When Cl₄Cs₂S₂U [No. 12] is calculated with r2SCAN+rVV10, the energy above the convex hull is 103 meV atom⁻¹, the cohesive energy per atom is 4.02 eV/atom, the density ρ is 4.24 g/cm^3 and the E_form (SOC) is -1.930 eV/atom.
When CmVS₃ [No. 62] is calculated with r2SCAN shifted to the HSE06 gap, the computed excess of the optical onset over the energy gap is 0.03 eV, the direct absorption edge (α = 10 μm⁻¹) is 1.47 eV, the direct optical absorption coefficient α at λ = 589 nm is 6.8 per μm and the ideal PCE at 0.5 μm absorber thickness (direct transitions only) is 27.2 %.
We ran r2SCAN meta-GGA on TlMnVS3 [Cmcm] and found that its magnetic moment per atom is 0.0 μB/atom.
When Na₂RbTe₂ [No. 11] is calculated with r2SCAN+rVV10, the minimum sodium–tellurium bond distance d_min is 3.00 Å and the minimum rubidium–tellurium bond distance d_min is 3.57 Å.
When CoMn [No. 74] is calculated with r2SCAN meta-GGA, the DOS(EF) is 0.46 per eV per atom.
We ran r2SCAN meta-GGA on B₃Rh₆Si [No. 11] and found that its DOS(EF) is 0.57 per eV per atom.
When Ge₃La₃Pt [No. 12] is calculated with r2SCAN meta-GGA, the computed band gap including spin-orbit coupling is 0.00 eV.
We ran r2SCAN + spin-orbit coupling on potassium tetraperoxotantalate (K₃Ta(O₂)₄) [No. 121] and found that its valence-band spin splitting Δv is 0.00 meV and its spin splitting of the conduction band is 0.00 meV.
When CeLi₂NaSb₂ [No. 164] is calculated with r2SCAN meta-GGA, the average QTAIM charge of Na is 0.79 e, the average QTAIM charge of Li is 0.86 e, the average QTAIM charge of Ce is 1.58 e and the average QTAIM charge of Sb is -2.04 e.
We ran r2SCAN meta-GGA on In₃PdSr₂ [No. 194] and found that its DOS(EF) is 0.43 per eV per atom.
When ScNb5Mo6 [Immm] is calculated with r2SCAN meta-GGA, the CIELAB lightness is 79, the colour parameter a* is 2, the CIELAB b* (+ yellow, − blue) is 1 and the metric chroma C*ab is 2.
When LaLuO3 [R-3] is calculated with r2SCAN meta-GGA, the energy above the convex hull is 74 meV atom⁻¹, the cohesive energy per atom is 7.07 eV/atom and the density ρ is 7.75 g/cm^3.
We ran r2SCAN meta-GGA on Ga₈Ir₃Yb₃ [No. 71] and found that its incompressibility is 97 GPa.
We ran r2SCAN+rVV10 on CuFrNpTe₃ [No. 63] and found that its average QTAIM charge of Fr is 0.78 e, its average QTAIM charge of Cu is 0.18 e, its average QTAIM charge of Np is 1.68 e and its average QTAIM charge of Te is -0.88 e.
We ran r2SCAN meta-GGA on AsP₂Se₃Y₆ [No. 12] and found that its average Bader volume of Y is 15.6 Å³, its average Bader volume of As is 32.5 Å³, its average Bader volume of P is 30.9 Å³ and its average Bader volume of Se is 32.4 Å³.
When Na₃O₄Pu [No. 65] is calculated with HSE06 hybrid DFT, the computed E_gap is 3.1 eV.
We ran r2SCAN meta-GGA on Ac₂CN₂S₂ [No. 12] and found that its energy above the convex hull is 0.0 meV atom⁻¹, its cohesive energy per atom is 6.04 eV/atom, its density ρ is 5.94 g/cm^3 and its E_form (SOC) is -1.724 eV/atom.
We ran r2SCAN meta-GGA on As₂CaCoRu [No. 119] and found that its As-site Vzz is -2.75 ×10²¹ V/m², its (Vxx − Vyy)/Vzz at the As site is 0.42, its magnitude of the As quadrupole coupling constant is 20.7 MHz and its highest-frequency As NQR line is 10.6 MHz.
When C12H10O12Pb3 [C2/c] is calculated with HSE06 hybrid DFT, the computed minimum direct energy gap is 5.32 eV, the computed band gap including spin-orbit coupling is 4.95 eV and the computed smallest direct gap including spin–orbit coupling (SOC) is 4.97 eV.
We ran r2SCAN+U on Ag₂NiO₃ [No. 164] and found that its DOS(EF) is 0.37 per eV per atom.
When Li2SrCaBr6 [R3] is calculated with r2SCAN+rVV10, the electron band mass is 0.36 m0.
We ran r2SCAN meta-GGA on Rh5Te8 [P-3m1] and found that its bare Drude plasma energy is 2.95 eV, its lowest bare plasma energy over all polarisations is 2.69 eV, its energy of the lowest-lying plasmon is 18.79 eV, its LSPR quality factor −ε′/ε″ (λ = 633 nm) is 0.09, its opaque-surface solar absorptance α_sol is 43 % and its fraction of daylight transmitted by a 10-nm-thick film is 27 %.
We ran r2SCAN meta-GGA on CuRhYZr [No. 216] and found that its Y 4d partial density of states at the Fermi level per eV per Y atom is 0.58, its Zr 4d partial density of states at the Fermi level per eV per Zr atom is 1.31, its Rh 4d partial density of states at the Fermi level per eV per Rh atom is 0.36 and its Cu 3d partial density of states at the Fermi level per eV per Cu atom is 0.13.
When Nd2NI3 [C2/m] is calculated with r2SCAN+rVV10, the hole effective mass along b is 1.1 m0, the hole mass 10° off the ab-plane normal is 2.6 m0 and the hole effective mass at 10° from the a axis is 8.0 m0.
When TiPdSn [P63/mmc] is calculated with r2SCAN meta-GGA, the E_f is -0.5 eV/atom.
We ran r2SCAN+rVV10 shifted to the HSE06 gap on AuClO₃Se [No. 2] and found that its direct absorption edge (α = 1 μm⁻¹) is 2.97 eV, its computed excess of the optical onset over the energy gap is 0.21 eV, its direct absorption edge (α = 10 μm⁻¹) is 3.51 eV, its direct optical absorption coefficient α at λ = 589 nm is 0.00 per μm and its ideal PCE at 0.5 μm absorber thickness (direct transitions only) is 4.6 %.
When AgPtH2Cl8 [C2/m] is calculated with r2SCAN+rVV10, the magnitude of ms(Ag) with SOC is 0.35 μ_B.
We ran r2SCAN+U on NiAlCrO4 [P4122] and found that its n-type DOS effective mass is 3.4 m0, its effective density of states for electrons at T = 300 K is 1.6e+20 cm^-3, its separation between the lowest conduction band and the next one of the same spin is 0.00 eV, its hole effective mass is 17 m0, its mdh* is 20 m0 and its valence band effective density of states Nv at 300 K is 2.2e+21 cm^-3.
We ran r2SCAN+rVV10 on C₉H₉NO₂S [No. 2] and found that its single-crystal elastic constant C11 is 18.8 GPa, its single-crystal elastic constant C12 is 15.6 GPa, its single-crystal elastic constant C13 is 7.0 GPa, its single-crystal elastic constant C22 is 37.6 GPa, its single-crystal elastic constant C23 is 11.3 GPa and its single-crystal elastic constant C33 is 16.5 GPa.
When Cu₉O₄₈Ta₁₆ [No. 69] is calculated with r2SCAN+U, the N(EF) with SOC is 0.18 per eV per atom.
When AsGeP [No. 1] is calculated with r2SCAN+rVV10, the energy above the convex hull is 97 meV atom⁻¹, the cohesive energy per atom is 3.50 eV/atom and the density ρ is 4.43 g/cm^3.
We ran r2SCAN meta-GGA on BCCoY [No. 129] and found that its minimum boron–carbon bond distance d_min is 1.49 Å, its minimum cobalt–boron bond distance d_min is 2.14 Å and its minimum yttrium–carbon bond distance d_min is 2.45 Å.